Calculations on an ordered monolayer of the alkene C13H24 (Si-H* + R-CH=CH2 → Si-CH2CH2R*, R = undec-10-enyl) on (111)-oriented silicon passivated with one hydrogen atom on each topmost atom (5.21 × 10¹⁴ molecules/cm², 2 per cell) with optB88-vdW on rev-vdW-DF2 geometries (remark: not checked against measurements) yield a reaction energy per molecule (from the uncoated surface and the gas, negative if favourable) of -1.85 eV.

With HSE06, we obtain for a Rh dopant on a Ga site (Rh$_{Ga}$) in InGaZnO$_4$ (P2/m) (Ga and Zn ordered in rows, charge 0, spin 1, about Cs symmetry, nucleus: Ga with 5 O at 1.87 to 2.19 Å, 3.35 Å from the atom with the most spin, mean of 2 alike) (remark: the isotropic part lacks core polarization) an isotropic ⁶⁹Ga hyperfine coupling a of 20.6 MHz and an axial ⁶⁹Ga hyperfine coupling b (A∥ = a + 2b) of 1.61 MHz.

With r2SCAN+rVV10, we obtain for the reaction Ge-O-H* + Sn(NMe2)4 → Ge-O-Sn(NMe2)3* + HNMe2 (next cycle's ligand exchange; following O-H* + GeCl4 → O-GeCl3* + HCl and then O-GeCl3* + H2O → O-GeCl2(OH)* + HCl and then O-GeCl2(OH)* + H2O → O-GeCl(OH)2* + HCl and then O-GeCl(OH)2* + H2O → O-Ge(OH)3* + HCl; the grafted Ge is bonded to one O of the surface) on OH-terminated α-cristobalite SiO$_2$(101) with 4.9 OH nm⁻² as single silanols (A$_{cell}$ = 1.63 nm²) a change in the cell's outward dipole (after the step, with any gaseous product gone, from the surface before the step) of 0.59 e Å.

With RPBE on r2SCAN geometries, we obtain for the recoil ejection of F from the surface of initially bare amorphous HfO$_2$ surface with O replaced by 2 F (0.8 per nm²) (F atom 0.57 Å below the topmost atom, with 2 F-Hf bonds to the surface, recoil along the outward surface normal, 1.19 nm² cell, 0 K) (remark: not checked against measurements; a learned potential made the glass) a frozen-atom removal energy (to take neutral F far away with every atom frozen) of 7.02 eV.